Computed values

With a collision-limit estimate on r2SCAN-D4//PBE0-D3(BJ), we obtain for the gas-phase reaction Ga(CH2SiMe3)Cl2 → GaCl2 + CH2SiMe3 (remark: not checked against measurements) a log10 of an upper bound on the high-pressure rate constant in s⁻¹ at 200 °C of -13.3, a log10 of an upper bound on the high-pressure rate constant in s⁻¹ at 300 °C of -7.5 and a log10 of an upper bound on the high-pressure rate constant in s⁻¹ at 400 °C of -3.4.
Calculations on the gas-phase reaction HfEt2 → HfEt + Et with a collision-limit estimate on PBE0-D3(BJ) (remark: not checked against measurements) yield a log10 of an upper bound on the high-pressure rate constant in s⁻¹ at 200 °C of -11.3, a log10 of an upper bound on the high-pressure rate constant in s⁻¹ at 300 °C of -6.0 and a log10 of an upper bound on the high-pressure rate constant in s⁻¹ at 400 °C of -2.3.